At the rev-vdW-DF2//r²SCAN+rVV10 level, the reaction Al(CH3)2* → AlCH3* + CH3* (decomposition of an adsorbed fragment; the group's CH3 moves to a surface Si atom that is three or more bonds from its site, and its Al atom bonds to a surface Si atom that is two bonds from its site) at the two atoms of one dimer (Si-Al(CH3)2 and Si-CH3) on otherwise clean Si(001)-2×1 (2.36 nm² cell) (remark: r2SCAN+rVV10 missed its lab check on barriers; a state with two lone dangling bonds may have a lower, spin-polarized form; the surface rearranged as it relaxed) shows an activation energy from the start of the reaction path of 0.38 eV, an activation energy of the reverse reaction of 1.12 eV and an energetic span δE, max(E_j − E_i) with state j after state i of 0.38 eV. According to HSE06-D3(BJ)//r²SCAN+rVV10, the ligand transfer F* + AlCl3 → Cl* + AlFCl2, which hands Cl to a top Al atom (originally bonded to 3 O and 3 F) on surface-fluorinated α-Al2O3(0001), 15.3 F nm⁻² (lateral cell area of 1.37 nm²) (remark: r2SCAN+rVV10 missed its lab check on barriers; a surface atom is also pulled from its site) has an intrinsic activation energy (relative to the adsorbed reactant) of 1.66 eV, an E_TS − E_separated reactants of 1.13 eV and an energy barrier of the back reaction from the adsorbed products of 0.36 eV. At the ωB97M-V//r²SCAN+rVV10 with a CCSD(T) cluster correction level, the reaction AsH3(g) → AsH2* + H* (dissociative adsorption; AsH2 goes to the Si atom and H to the Ge atom) at the two atoms of one dimer (bare Si and bare Ge) on otherwise H-covered Si(001)-2×1 (2.36 nm² cell) (remark: r2SCAN+rVV10 missed its lab check on barriers) shows an activation barrier from the adsorbed state of 0.71 eV, an E_TS − E(separated reactants) of -0.18 eV and an activation energy of the reverse reaction of 2.15 eV. At the HSE06-D3(BJ)//r²SCAN+rVV10 with a CCSD(T) cluster correction level, the etch step (*O)Si(CH3)3 + HF(g) → *OH + SiF(CH3)3(g) (HF breaking the last Si-O back bond) on α-cristobalite SiO2(101) with 4.9 single silanols per nm² (1.63 nm² cell) (remark: r2SCAN+rVV10 missed its lab check on barriers; a lower path may exist) shows an energy barrier from the adsorbed reactants to the transition state of 1.57 eV, an energy of the transition state with respect to the infinitely separated reactants of 0.98 eV and an energy barrier for the back reaction from the adsorbed product complex of 1.57 eV. According to rev-vdW-DF2//r²SCAN+rVV10, the reaction aniline → aniline* (which only swaps a proton with the surface) on a-TiO2 with an OH site density of 4.1 sites/nm² (lateral cell area: 1.46 nm²) (remark: r2SCAN+rVV10 missed its lab check on barriers; one patch of a glass that a learned potential made; the saddle may be that of another motion; the step only swaps a proton, and leaves the molecule whole) has an E_a from the adsorbed state of 1.12 eV and an energy of the transition state with respect to the separated reactants of 0.00 eV. According to r²SCAN+rVV10, the etch step CH2F2(g) → CH2F (on 1 N) + F (on 1 Si) (CH2F2 breaking its C-F bond) on bare β-Si3N4(0001) slab (periodic slab with a lateral area of 1.50 nm²) (remark: not checked against measurements; the surface is metastable, as it has a lower form) has an energy barrier from the adsorbed reactants to the transition state of 0.28 eV, an energy of the transition state with respect to the infinitely separated reactants of -0.86 eV and a reverse barrier height of 2.59 eV. According to r²SCAN+rVV10, the reaction GeCl2(g) → GeCl2* (addition to dangling bonds; the Ge atom bridges the two sites) at the two atoms of one dimer (bare Ge and bare Ge) on 2×1-reconstructed Ge(001), otherwise H-terminated (2.56 nm² slab cell) (remark: this method missed its lab check on barriers; no saddle was found; the barrier from the intact adsorbed state is unknown) has an activation energy from the start of the reaction path of 0.00 eV. According to HSE06-D3(BJ)//r²SCAN+rVV10, the reaction O-H* + Ru(EtCp)2 → O-Ru(EtCp)* + EtCpH (Ru(EtCp)2 = bis(ethylcyclopentadienyl)ruthenium) on hydroxylated monoclinic ZrO2(-111), with 4.5 bridging OH per nm² (1.33 nm² cell) (remark: r2SCAN+rVV10 missed its lab check on barriers) has an E_a from the adsorbed state of 2.10 eV and an energy of the transition state with respect to the separated reactants of 0.78 eV. According to optB88-vdW//r²SCAN+rVV10, the reaction BuSH → SBu* + H* (by S-H scission; BuSH = butanethiol) on clean TiC (100) facet (lateral cell area: 1.21 nm²) (remark: r2SCAN+rVV10 missed its lab check on barriers) has an E_a from the adsorbed state of 0.37 eV and an energy of the transition state with respect to the separated reactants of -0.70 eV. At the PBE0-D3(BJ) on r²SCAN+rVV10 geometries level, the reaction Si-O + H2O → Si-OH + H-O of one molecule with one Si-O bond in amorphous-phase Na2Si2O5 (one site chosen for a low-lying TS, bond length 1.57 Å, attacked Si neighbors: 4 O, leaving O neighbors: 1 Si + 3 Na, angles to the bond: 119°, 119°, 120°) (remark: barely checked against measurements; a learned potential made the glass; other bonds change too; probably about 0.2 eV too low, to judge by coupled cluster on molecules; the search is unsure in glasses with a metal; includes the molecule's move from another atom, where it may react more easily; the attacked bond doesn't fully break) shows an activation energy E_a from the lowest-energy pre-reaction state at the bond of 1.19 eV. According to HSE06-D3(BJ)//r²SCAN+rVV10, the reaction H2O(g) → OH* + H* (dissociative adsorption; OH goes to the Ga atom and H to the N atom) at two bonded surface atoms (bare Ga and bare N) on clean GaN(11-20) surface (1.14 nm² slab cell) (remark: r2SCAN+rVV10 missed its lab check on barriers) has an activation barrier from the adsorbed state of 1.11 eV, an E_TS − E(separated reactants) of -0.40 eV and an activation energy of the reverse reaction of 1.25 eV. At the r²SCAN+rVV10 level, the reaction O-H* + MoCl5 → O-MoCl4* + HCl at a full inhibitor layer of butylphosphonic acid (bound by BuPO3H2 + OH* → PC4H10O3* + H2O; 5.6 per nm²), less one molecule per cell, on Cu2O(100) slab with 5.6 bridge-bonded OH per nm² (native Cu oxide model) (lateral cell area: 1.43 nm²) (remark: not checked against measurements; a higher saddle may lie on the way; a surface atom is drawn up, over an unknown barrier; an unconfirmed saddle; its electronic state is in doubt; the adsorbed precursor is ionized, so this holds only at about one per cell; the reference layer relaxed to a lower form) shows an E_a from the adsorbed state of 1.24 eV.